Simulation summary

With DFT-LDA, we obtain for KNaSe (P4/nmm) a bulk modulus of 24 GPa.

Calculations on ZrTaTi2Si4 (Cmmm) with PET-OMat-S (machine-learned potential) yield a volume of 16.0 Å³ per atom.

With AM05, we obtain for CuIn2SnO6 (P-6m2) a net moment of 0.10 μB per atom.

With r2SCAN+D3(BJ), we obtain for HfCl3 (P63/mcm) a volume of 25.6 Å³ per atom.

With HSE06 hybrid DFT, we obtain for GeBiSbTe4 (R3m) (remark: doubtful: the step to a band edge, which was taken from another method's bands, may not hold here) a calculated smallest direct gap of 0.382 eV. When GeBiSbTe4 (trigonal, R-3m) is measured, the band gap is 0.2 eV.

With rVV10, we obtain for FeTaSe4 (P-6m2) (antiferromagnetic order between adjacent (0001) planes) a density of states within about 0.4 eV of the Fermi level of 0.655 states/eV per atom, a largest spin moment on one atom of 1.704 μB and an energy relative to the ferromagnetic start of -2.98 meV per Fe atom.

With DFT-LDA, we obtain for HgTe (P3221) ((0001) plane strained biaxially by -0.5%) (remark: doubtful: it relaxed to a cell whose proportions differ from the given one's by over 8%) an energy relative to the unstrained cell of 0.304 meV/atom and a mean in-plane stress, positive in tension of -0.382 GPa.

Calculations on LaNi3Pb2 (P6/mmm) with PET-OMat-S (machine-learned potential) yield a volume of 20.0 Å³ per atom.

Calculations on Sr2TiHfO6 (P4/mmm) with DFT (PBE) (remark: doubtful: it includes the strain energy of another functional's geometry) yield an energy of formation of -3.18 eV per atom.

Calculations on Li2SnN2 (P-3m1) with MACE-MPA-0 (machine-learned potential) yield a volume of 10.4 Å³ per atom.

Calculations on WC-type VN with r2SCAN meta-GGA yield an energy of formation of -1.36 eV per atom. In experiments on VN (face centred cubic, Fm-3m), the formation enthalpy is -218 kJ/mol.

Calculations on CuAlCr4S8 (F-43m) with DFT (PBE) yield an energy of formation of -0.76 eV per atom.

Calculations on MgZn5O6 (P3m1) ((10-10) plane strained biaxially by -0.8%) with DFT (PBE) (remark: doubtful: the differences between the cells may be largely numerical noise or rounding) yield a mean electron mass of 0.18 electron masses.

Calculations on SrCaO2 (R-3m) (-2.4% uniaxial strain along [0001]) with DFT-LDA (remark: doubtful: the differences between the cells may be largely numerical noise or rounding) yield a mean electron mass of 0.52 electron masses.

With revPBE, we obtain for Zn2SbI (P-6m2) a volume of 27.4 Å³ per atom.

Calculations on an ultrathin sheet of BiSbSeTe2 (biaxial in-plane strain ε = +1%) with DFT (PBE) yield a lowest optical phonon at the zone centre (negative if imaginary) of 35.23 cm⁻¹.